DFT results

According to r²SCAN, ordered Zr$_{0.75}$Ti$_{0.25}$N (01-18) in R-3m has an adsorption energy of intact H$_2$O (r²SCAN) of -0.71 eV.

According to r²SCAN, Hf$_5$ZrN$_5$ (010) in C2/m has an adsorption energy of intact H$_2$O (r²SCAN) of -0.83 eV.

According to r²SCAN, In$_2$Bi (11-20) in P6$_3$/mmc has an adsorption energy of intact H$_2$O (r²SCAN) of -0.19 eV.

According to r²SCAN, Hf$_2$Ti$_3$N$_4$ (10-13) in P-3m1 has an adsorption energy of intact H$_2$O (r²SCAN) of -0.78 eV.

According to r²SCAN, Nb$_2$FeB$_2$ (201) in P4/mbm has an adsorption energy of intact H$_2$O (r²SCAN) of -0.93 eV.

According to r²SCAN, the (010) surface of MgHf2N3 in Pnma has an adsorption energy of intact H$_2$O (r²SCAN) of -0.77 eV.

According to r²SCAN, ordered Ta$_{0.75}$Nb$_{0.25}$ (110) in Fm-3m has an adsorption energy of intact H$_2$O (r²SCAN) of -0.71 eV.

At the r²SCAN level, TaNb$_2$Au (001) in Cmmm shows an adsorption energy of intact H$_2$O (r²SCAN) of -0.37 eV.